First-principles data

HSE06 (partly with r2SCAN force constants) + T-matrix and Boltzmann transport gives N on a lattice site in cubic diamond (carbon) (neutral, 1 unpaired electron) (remark: the same calculation in r2SCAN missed its lab check; leaves out scattering by the defect's spin or reorientation; from a small supercell, whose images affect the defect strongly) a phonon thermal conductivity at 300 K and a defect density of 1 × 10¹⁷ cm⁻³ of 2610 W/mK, a kL (300 K, defect conc. 1e18 cm⁻³) of 2560 W/mK, a phonon thermal conductivity at 300 K and a defect density of 1 × 10¹⁹ cm⁻³ of 2200 W/mK, a 300 K lattice thermal conductivity at a defect density of 1E20 cm-3 of 1240 W/mK and a lattice part of the thermal conductivity at 300 K with 1 × 10²¹ defects per cm³ of 528 W/mK.

HSE06 (partly with r2SCAN force constants) + T-matrix and Boltzmann transport predicts that Li on C's site in 4H-SiC (P63mc) (4H polytype, quasi-cubic (k) C site, charge -1, Li relaxed off the site, like an interstitial beside a vacancy, no free-carrier scattering, 1e20 defects/cm³) (remark: the same calculation in r2SCAN missed its lab check on dopants that give free carriers; the defect's scattering is probably a little low; from a small supercell, whose images affect the defect strongly) has a lattice thermal conductivity perpendicular to the c axis at 300 K of 219 W/mK and a c-axis lattice thermal conductivity κL at 300 K of 194 W/mK.

HSE06 (partly with r2SCAN force constants) + T-matrix and Boltzmann transport gives a Ni-on-In substitution in cubic indium(III) oxide (S6-symmetric In site, charge +1, no free-carrier scattering, 1e20 defects/cm³) (remark: the same calculation in r2SCAN missed its lab check on dopants that give free carriers; the change in the bonds probably reaches beyond the atoms calculated) a LTC at 300 K with the defect modelled solely by its mass difference ΔM of 12.5 W/mK.

HSE06 (partly with r2SCAN force constants) + T-matrix and Boltzmann transport gives a Hf-on-Sn substitution in rutile stannic oxide (neutral, 1e20 defects/cm³) (remark: the same calculation in r2SCAN missed its lab check) a lattice thermal conductivity perpendicular to the c axis at 300 K of 33.8 W/mK and a c-axis lattice thermal conductivity κL at 300 K of 50.0 W/mK.